Simulation summary

Calculations on a sheet of Mo2SSe3 (space group Pmc21) (1 layer) with TASK (remark: doubtful) yield an ionization energy of 5.7 eV.

Calculations on Y4BSe2S (space group Cmmm) with r2SCAN yield a formation energy of -1.7 eV per atom.

Calculations on the (100) surface plane of Pt4Rh3Ru2 (space group C2/m) (slab thickness = 21.8 Å) with HSEsol yield a calculated band gap of 0.0 eV.

With BEEF-vdW, we obtain for the (010) surface plane of MnKF4 (space group P21/c) (slab thickness = 3.8 Å) an ionization energy of 6.8 eV.

With r2SCAN, we obtain for the (100) surface plane of ordered Hf0.8Ti0.2N (space group I4/m) (slab thickness = 10.6 Å) a density of states within about 0.2 eV of the Fermi level of 0.382 states/eV per atom.

Calculations on a neutral C interstitial in WPd4 (space group R-3m) (35-atom cell) with r2SCAN yield a density of states within about 0.4 eV of the Fermi level of 0.915 states/eV per atom.

Calculations on S-site O in Li6S2Se (space group C2/m) (substituted fraction x = 1/8) with HSE06 (remark: doubtful: it includes the strain energy of another functional's geometry) yield a substitution energy of -0.1 eV.

Calculations on Hf-site Au in Hf2S (space group P63/mmc) (substituted fraction x = 1/16) with SG4 yield a substitution energy of 1.2 eV.

Calculations on C-site Si in NbTi4C4 (space group I4/m) (substituted fraction x = 1/16) with r2SCAN yield a density of states within about 0.4 eV of the Fermi level of 0.370 states/eV per atom.

Calculations on Ga-site Al (site 2 of 2) in Ga3V (space group I4/mmm) (substituted fraction x = 1/27) with PBEsol yield a density of states within about 0.4 eV of the Fermi level of 0.334 states/eV per atom.

Calculations on Ti-site Mg in B1 TiC (substituted fraction x = 1/27) with r²SCAN+SOC yield a density of states within about 0.4 eV of the Fermi level of 0.181 states/eV per atom.

With r²SCAN+SOC, we obtain for In4AuIrCa2 (space group Pm) a calculated band gap of 0.0 eV.

With r2SCAN, we obtain for a neutral N interstitial defect in In6SrBa4 (space group P-6m2) (supercell of 33 atoms) a density of states within about 0.4 eV of the Fermi level of 0.602 states/eV per atom.

Calculations on Sn2Zn2Y (space group Cmcm) with PET-OMat-S (machine-learned potential) yield a shear modulus (Hill average) of 30.13 GPa, a Young's modulus (Hill average) of 78.06 GPa, a Poisson's ratio (Hill average) of 0.295, a longitudinal speed of sound in a polycrystal of 3.853 km/s, a transverse speed of sound in a polycrystal of 2.077 km/s and an elastic Debye temperature of 247.3 K.

With HSE06, we obtain for the (10-10) surface plane of Ga2MnMg6 (space group P-62m) (slab thickness = 6.9 Å) (remark: not the ground state) a density of states within about 0.2 eV of the Fermi level of 0.425 states/eV per atom, a spin polarisation near the Fermi level of -10.20 % and a largest spin moment on one atom of 4.555 μB.

Calculations on WCrN2 (space group Cm) with r2SCAN yield a density of states within about 0.4 eV of the Fermi level of 0.357 states/eV per atom and a largest spin moment on one atom of 2.910 μB.

With vdW-DF2, we obtain for Ga substituting for Al (next to 2 Co and 6 Fe) in FeCoAl2 (space group Pmma) (1 in 16) (remark: doubtful: the result may owe much to the strain of another method's geometry) a net spin moment of the cell of 3.291 μB and a largest spin moment on one atom of 1.100 μB.

With HSE06, we obtain for a (110) film of MgSbSe2Br (thickness ≈ 11 Å, indices referred to the ordered cell, Cl substituted for the outermost Br) a calculated smallest direct gap of 2.461 eV.

With MS-B86bl, we obtain for Ba-site Rb (6-fold site) in Ba2Ca2PBiO (space group I4mm) (substituted fraction x = 1/10) (remark: doubtful: it includes the strain energy of another functional's geometry) a substitution energy of 1.9 eV.

With MS1, we obtain for a sheet of At2Br an ionization energy of 6.1 eV.

With PBEsol, we obtain for the (101) surface plane of Ga5VTi4 (space group P4/mmm) (slab thickness = 8.1 Å) a density of states within about 0.2 eV of the Fermi level of 0.999 states/eV per atom, a spin polarisation near the Fermi level of 0.47 % and a largest spin moment on one atom of 0.491 μB.

With BEEF-vdW, we obtain for CdZn2Ru6La6 (space group Immm) (remark: doubtful: it includes the strain energy of another functional's geometry) an energy of mixing from La2Ru2Zn and La2Ru2Cd in the Immm structure of 4.735 meV/atom.

Calculations on InYSe2 (space group R-3m) with HSE06 yield a calculated widest gap near the Fermi level of 1.276 eV and a calculated gap between filled and empty levels of 1.276 eV.

Calculations on a neutral N interstitial defect in NiRh2Mg (space group I-4m2) (32-site supercell, all Δμ = 0 relative to the elemental phases) with HSE06 (remark: doubtful: it includes the strain energy of another functional's geometry) yield a formation energy of 0.7 eV.